Computed values

PBE0-D3(BJ) on r²SCAN+rVV10 geometries run on Si30C10O55H30 model of organosilicate glass (SiCOH) with a methyl-to-silicon ratio of 1:3, reaction Si-CH3 + HCl → Si-Cl + CH4 of one molecule with one Si-CH3 bond, for one representative 1.83 Å Si–C bond, attacked Si coordinated by 3 O and 1 C, leaving C by 3 H and 1 Si, at 109°, 111° and 112° to the breaking bond (remark: barely checked against measurements; the glass is a bond-switching model; probably about 0.2 eV too low, to judge by coupled cluster on molecules) finished: TS energy (relative to the isolated molecule and bare glass) = 1.85 eV, activation energy Ea from the lowest-energy pre-reaction state at the bond = 2.08 eV
PBEsol run on Al (aluminum) (space group Fm-3m), zinc–vacancy pair, in the most stable geometry along its diffusion pathway (remark: a rival form or path lies close; this method missed its lab check) finished: minimum principal component of the elastic dipole tensor (positive = expansive) = -3.9 eV, median of the three elastic dipole tensor eigenvalues (positive when the crystal tends to expand) = -3.3 eV, largest principal value of the elastic dipole tensor (positive for lattice expansion) = -3.3 eV
HSE06 run on ZrO2 (zirconia) (space group Pca2_1), substitutional iridium impurity at the zirconium site, each chemical potential set to the energy per atom of the pure element (remark: a hybrid suits this metal reservoir poorly; not checked against measurements) finished: defect formation energy at the valence band maximum (q = -1) = 12.56 eV, defect formation energy at the valence band maximum (q = -3) = 20.41 eV
r2SCAN run on monoclinic HfO2 (space group P21/c), Al on Hf's site next to N on O's site, in its lowest form at each charge (remark: the supercell may bias an open shell's anisotropy; not checked against measurements) finished: ∂E^f/∂ε_biax, (001) plane, tensile ε > 0, q = +3, EF = VBM = -70 meV/%, rate of change of formation energy with axial tensile strain, stress applied along [100] only, charge +3, electron chemical potential at the valence band maximum = 26 meV/%
r²SCAN+rVV10 run on amorphous SiO2 with 4.1 OH per nm², reaction O-H* + Hf(MeCp)2Me(OMe) → O-Hf(MeCp)2Me* + MeOH (Hf(MeCp)2Me(OMe) = methoxo(methyl)bis(methylcyclopentadienyl)hafnium), 1.45 nm² cell (remark: not checked against measurements; one patch of a glass that a learned potential made; the reference surface relaxed to a lower form; the slab has a lower form) finished: energy of the adsorbed products relative to the separated reactants = -1.23 eV, ΔEr for non-interacting reactants going to non-interacting products = -1.07 eV, gaseous product desorption energy = 0.16 eV
HSE06 on r²SCAN+rVV10 geometries run on the 180° domain wall on (010) in polar orthorhombic (Pca21) Hf0.750Zr0.250O2, with the tetragonal pattern reversed and the polar layers in register, which is locally Pbca, one random arrangement of 168 sites (remark: not checked against measurements) finished: domain wall energy = -12 mJ/m², mean barrier for the wall to move one step, held flat (with oxygen crossing the cation plane) = 285 mJ/m²
transition-state theory on r²SCAN+rVV10 run on clean (0001) surface of ruthenium, reaction MoO2Cl2 → MoO2Cl* + Cl* at a full inhibitor layer of butylphosphonic acid (bound by BuPO3H2 → PC4H10O3* + ½ H2; 5.7 per nm²), 1.57 nm² supercell, gas pressure 10 Pa (remark: not checked against measurements; an inhibitor lifts off the surface, over an unknown barrier; includes a rearrangement of the surface; the adsorbed precursor is ionized, so this holds only at about one per cell; the inhibitors move aside, over an unknown barrier; the product can fall back, so it assumes a further step that takes 1 s; the reference layer relaxed to a lower form; the top may be a constrained point on the way into the layer; with estimated vibrations) finished: log10 of the net rate per site in s⁻¹ at 250 °C, ignoring competing reactions = -9.4, log10 of the net rate per site in s⁻¹ at 400 °C, ignoring competing reactions = -10.3, log10 of the net rate per site in s⁻¹ at 550 °C, ignoring competing reactions = -10.9
detailed balance with unit sticking on rev-vdW-DF2 run on MoH2Cp2 adsorbed on Mo(110) (remark: this method missed its lab check on binding energies; some starts fell apart, so it may be short-lived) finished: log10 of the rate constant for desorption in s⁻¹ at 200 °C = -14.1, log10 of the rate constant for desorption in s⁻¹ at 300 °C = -8.5, log10 of the rate constant for desorption in s⁻¹ at 400 °C = -4.6
ωB97M-V/SMD//B3LYP-D4 run on HF2⁻-induced splitting of B(OH)2-NHSiH3 (SiBN model cluster) at its B–N bond under aqueous conditions, 3 additional explicit water molecules, 1 M etchant, associative mechanism (remark: this method missed its lab check; the change with temperature is unreliable) finished: Gibbs energy of activation at 80 °C taken as the largest increase from the reactants or any preceding minimum = 76.8 kJ mol⁻¹, decadic logarithm of the Eyring–Polanyi rate per bond in s⁻¹ at 80 °C with etchant at 1 mol dm⁻³ = 1.5
ωB97M-V//PBE0-D3(BJ) run on gas-phase reaction IrHF4 → IrF3 + HF (remark: not checked against measurements; spin-orbit coupling is treated only roughly; a ground state's spin is unsure) finished: enthalpy of activation at 298 K (one step) = 63.8 kJ mol⁻¹, single-step barrier height in Gibbs free energy at 298 K and 1 bar = 62 kJ mol⁻¹, single-step barrier height in Gibbs free energy at 500 K and 1 bar = 61 kJ mol⁻¹, single-step barrier height in Gibbs free energy at 700 K and 1 bar = 60 kJ mol⁻¹
ωB97M-V/SMD//B3LYP-D4 run on cleavage of the Si–Ge bond by HF in water for the Si(GeH3)(OH)2-GeH3 cluster model of SiGe, 3 additional explicit water molecules, 1 M etchant, associative mechanism (remark: this method missed its lab check; ωB97M-V's barriers for Ge and SiGe are far above those from measured etch rates) finished: Gibbs energy of activation at 25 °C taken as the largest increase from the reactants or any preceding minimum = 53.7 kJ mol⁻¹, decadic logarithm of the Eyring–Polanyi rate per bond in s⁻¹ at 25 °C with etchant at 1 mol dm⁻³ = 3.4, dilute-limit log k at 25 °C (k = second-order Eyring rate constant per bond in M⁻¹ s⁻¹) = 3.4
HSE06 on r²SCAN+rVV10 geometries run on tetragonal (P42/nmc) Hf0.5Zr0.5O2 doped with 18.8 at.% Sn (cation basis), fully relaxed, single Hf13Zr13Sn6O64 SQS (remark: the same calculation in r2SCAN+rVV10 missed its lab check) finished: relative energy (polar Pca2_1 phase = 0) = 34.1 meV per formula unit
HSE06 run on diamond cubic Si (space group Fd-3m), B migration by the vacancy mechanism, path: the lowest for long-range travel, on Si's site, paired with a vacancy of Si, charge -1 (remark: a rival form or path lies close; the same calculation in r2SCAN missed its lab check) finished: lowest principal value of the elastic dipole difference, saddle point minus orientation-averaged ground state (positive = expansive) = -21.5 eV, intermediate principal value of the saddle-point elastic dipole tensor relative to the orientation-averaged ground state (positive = expansive) = -5.1 eV, largest principal value of the saddle-point elastic dipole tensor relative to the orientationally averaged ground-state dipole tensor (positive for lattice expansion) = 5.3 eV
DD-PBE0 on r²SCAN+rVV10 geometries run on perovskite-type SrTiO3 with 1 Ca on the Ti sublattice and 1 vacancy on the O sublattice per 4 formula units, energetically most favorable arrangement found, stress-free monoclinic cell (Cm) (remark: not checked against measurements; the perovskite cell is partly reconstructed) finished: calculated energy band gap = 4.16 eV
HSE06 run on P on S's site in free-standing monolayer GaS (remark: a lower bound, as the guest's own compounds aren't counted; not checked against measurements) finished: neutral formation energy, Ga-rich, with P from black P = 0.56 eV, neutral formation energy, S-rich, with P from black P = 2.11 eV
ωB97M-V/SMD//B3LYP-D4 with no outer waters run on the aqueous conversion of [WO(C3H4O3)(OH)2(H2O)] (distorted octahedral, singlet, ligand bound by 1 alcohol O and 1 carboxyl O) to [WO2(C3H5O3)(OH)(H2O)] (octahedral, singlet, ligand bound by 1 alcohol OH and 1 carboxyl O, protonated at coordinated alcohol O), balanced by liquid water; ligand, in any protonation state: L-lactate (remark: not checked against measurements) finished: standard ΔG at 25 °C = 10.9 kJ mol⁻¹